Formula	Symmetry	Theory	Remark	Magnetic moment [μB per atom]
Be2 Os4 Si3	I4/mmm	DFT (r2SCAN)	-	0.00
Fe1 Si1 Y1	P4/nmm	DFT (PBEsol)	-	0.00
Br4 Sr1 Zn1	I41/amd	r2SCAN+rVV10	-	0.00
BeB2S4	I-42m	DFT (r2SCAN)	-	0.00
CoPS (cobalt phosphosulphide)	Pca21	DFT (PBE)	-	0.00
Ga2 Mg1 Te4	I-4	DFT (PBE)	-	0.00
Ba2 P4 Si1	I-42d	r2SCAN+rVV10	-	0.00
Al1 Mn2 O6 Rb1	Cmcm	r2SCAN+rVV10	the magnetic order is undecided	0.60
ordered NaSn0.5Si0.5	C2/c	DFT (r2SCAN)	-	0.00
Al4Si2C5	R-3m	DFT (PBE)	-	0.00
AsF5 (arsenic(V) fluoride)	Pmmn	r2SCAN+D4	-	0.00
epsilon-titanium dihydride	I4/mmm	DFT (PBE)	-	0.00
CrTaO4 (chromium(III) tantalate)	Cmmm	r2SCAN+U	-	0.00
Cl3 Li5 O1	P4/mmm	DFT (r2SCAN)	-	0.00
rhombohedral antimony(III) iodide	R-3	r2SCAN+rVV10	-	0.00
tetragonal La4Co3O10	-	DFT (r2SCAN)	the magnetic order is undecided	0.00
Mg1 Ni6 W1	P4/mmm	DFT (r2SCAN)	-	0.00
La2 Ni17	R-3m	DFT (r2SCAN)	-	0.46
Cs2 F7 Fe1	I4/mmm	hybrid DFT (HSE06)	-	0.00
N6 Re1 V1 Y2	R3	DFT (r2SCAN)	-	0.00
ZrIrGa	Pnma	DFT (PBE)	-	0.00
Br5 Co1 Pd1	C2/c	r2SCAN+rVV10	-	0.00
Al1 Be2 F1 O7 Si2	P312	DFT (r2SCAN)	-	0.00
GdFe2Si2	I4/mmm	DFT (r2SCAN)	-	2.42